formula  method  remark  result
tetragonal Ti5Te4(100) on top of cubic ZrO2(110)  r2SCAN+rVV10  this method failed a lab check: work of separation  work of interfacial separation 0.75 J m-2
monoclinic AlNbO4(001) on top of tetragonal Nd2O2Te(101)  r2SCAN+rVV10  -  work of interfacial separation 0.64 J m-2; shortest interfacial contact distance 1.81 angstrom; interface dipole (ID) 0.88 eV
tetragonal HfO2(101) on top of trigonal Ge2Sb2Te5(0001)  r2SCAN+rVV10  -  work of interfacial separation 0.41 J m-2; shortest interfacial contact distance 2.92 angstrom; interface dipole (ID) 0.23 eV
Sr-terminated SrHfO3(010)/Re(0001) interface  r2SCAN+rVV10  this method failed a lab check: a work of adhesion's change between two substrates  work of separation (WoS) 0.99 J m-2; adhesion energy Wad (capped at twice the metal's surface energy) 0.99 J m-2; contact angle (CA) 134 °
Fm-3m TaC(100) on P6/mmm SrAg5(10-10)  r2SCAN+rVV10  -  work of interfacial separation 1.40 J m-2; shortest interfacial contact distance 2.43 angstrom; contact potential 0.53 eV
Pnma GeS(100) on P-3m1 PtS2(0001)  r2SCAN+rVV10  -  work of interfacial separation 0.34 J m-2; shortest interfacial contact distance 3.14 angstrom; interface dipole (ID) -0.27 eV
cubic AgI(110) on top of tetragonal HfSiO4(101)  r2SCAN+rVV10  -  work of interfacial separation 0.60 J m-2; shortest interfacial contact distance 2.34 angstrom; interface dipole (ID) 0.75 eV
cubic TbMg(100) on top of hexagonal PtSn(10-10)  r2SCAN+rVV10  -  work of interfacial separation 2.98 J m-2; shortest interfacial contact distance 2.72 angstrom; contact potential -1.61 eV
tetragonal Ba2HfS4(001) on top of orthorhombic RbO(001)  r2SCAN+rVV10  -  work of interfacial separation 0.25 J m-2; shortest interfacial contact distance 3.33 angstrom; interface dipole (ID) 1.64 eV
bilayer VO(OH)2  r2SCAN+rVV10  -  interlayer separation energy 0.903 J m-2; tangential stiffness 174.3 GPa/nm; vertical distance between the layers' facing surface atoms 0.455 angstrom
Ti-terminated Ti5Si3(0001)/In(101) interface  r2SCAN+rVV10  -  work of separation (WoS) 2.49 J m-2; adhesion energy Wad (capped at twice the metal's surface energy) 1.03 J m-2; contact angle (CA) 0 °; equilibrium interfacial distance d0 1.53 angstrom
cubic NiAl(110) on top of orthorhombic Te2SO7(110)  r2SCAN+rVV10  this method failed a lab check: work of separation  work of interfacial separation 1.22 J m-2
Cmcm ZrSi(010) on Cmce BaB2Se6(001)  r2SCAN+rVV10  this method failed a lab check: work of separation  work of interfacial separation 0.88 J m-2
P42/nmc HfO2(001) on P3121 Te(10-10)  r2SCAN+rVV10  -  work of interfacial separation 0.32 J m-2; shortest interfacial contact distance 2.82 angstrom; interface dipole (ID) 0.43 eV
Fm-3m Ir(111) on Pm-3m YMg(111)  r2SCAN+rVV10  -  work of interfacial separation 4.23 J m-2; shortest interfacial contact distance 2.72 angstrom; contact potential 2.86 eV
cubic Ca3PN(110) on top of monoclinic Ca3WO6(10-1)  r2SCAN+rVV10  -  work of interfacial separation 1.09 J m-2; shortest interfacial contact distance 2.35 angstrom; interface dipole (ID) -1.33 eV
I4/mmm Gd2BiO2(103) on Im-3m Mo(110)  r2SCAN+rVV10  -  work of interfacial separation 2.24 J m-2; shortest interfacial contact distance 2.06 angstrom; contact potential -0.82 eV
hexagonal Ti2AlC(0001) on top of cubic Nb(111)  r2SCAN+rVV10  -  work of interfacial separation 3.82 J m-2; shortest interfacial contact distance 2.64 angstrom; contact potential 0.89 eV
orthorhombic ZrSi(111) on top of orthorhombic Nb3B4(001)  r2SCAN+rVV10  -  work of interfacial separation 3.73 J m-2; shortest interfacial contact distance 2.42 angstrom; contact potential 0.14 eV
P21/c MoO2(010) on Fm-3m HoS(100)  r2SCAN+rVV10  -  work of interfacial separation 2.25 J m-2; shortest interfacial contact distance 2.11 angstrom; contact potential 3.86 eV
CeO2(111)/K(110) interface  r2SCAN+rVV10  this method failed a lab check: a work of adhesion's change between two substrates  work of separation (WoS) 1.03 J m-2; adhesion energy Wad (capped at twice the metal's surface energy) 0.26 J m-2; contact angle (CA) 0 °
hexagonal ScB2(0001) on top of hexagonal CdSe(10-10)  r2SCAN+rVV10  this method failed a lab check: work of separation  work of interfacial separation 1.82 J m-2
tetragonal KN3(100) on top of trigonal SrZn2P2(0001)  r2SCAN+rVV10  -  work of interfacial separation 0.47 J m-2; shortest interfacial contact distance 2.21 angstrom; interface dipole (ID) -1.38 eV
P63/mmc Cr2AlC(10-10) on R-3m PtCoO2(01-12)  r2SCAN+rVV10  -  work of interfacial separation 2.55 J m-2; shortest interfacial contact distance 1.91 angstrom; contact potential -0.64 eV
Mo2C(111)/Ru(0001) interface  r2SCAN+rVV10  this method failed its lab check  work of separation (WoS) 4.27 J m-2; adhesion energy Wad (capped at twice the metal's surface energy) 4.27 J m-2; contact angle (CA) 72 °
tetragonal YSi2(001) on top of cubic SrZrO3(100)  r2SCAN+rVV10  this method failed a lab check: work of separation  work of interfacial separation 1.29 J m-2
cubic LaMg(100) on top of tetragonal ZrSiSe(001)  r2SCAN+rVV10  -  work of interfacial separation 1.60 J m-2; shortest interfacial contact distance 2.93 angstrom; contact potential -2.39 eV
tetragonal MnPt(001) on top of monoclinic HfTe3(001)  r2SCAN+rVV10  -  work of interfacial separation 1.61 J m-2; shortest interfacial contact distance 2.69 angstrom; contact potential -0.28 eV
cubic Li2O(111) on top of rhombohedral Bi2GeTe4(0001)  r2SCAN+rVV10  -  work of interfacial separation 0.29 J m-2; shortest interfacial contact distance 2.95 angstrom; interface dipole (ID) -0.62 eV
baddeleyite-type ZrO2(−111)/In(101) interface  r2SCAN+rVV10  this method failed a lab check: a work of adhesion's change between two substrates  work of separation (WoS) 0.57 J m-2; adhesion energy Wad (capped at twice the metal's surface energy) 0.57 J m-2; contact angle (CA) 84 °
PtSi(011)/Ce(111) interface  r2SCAN+rVV10  this method failed its lab check  work of separation (WoS) 3.27 J m-2; adhesion energy Wad (capped at twice the metal's surface energy) 2.87 J m-2; contact angle (CA) 0 °
Ta-terminated Ta2B(001)/W(110) interface  r2SCAN+rVV10  -  work of separation (WoS) 5.79 J m-2; adhesion energy Wad (capped at twice the metal's surface energy) 5.79 J m-2; contact angle (CA) 61 °; equilibrium interfacial distance d0 2.31 angstrom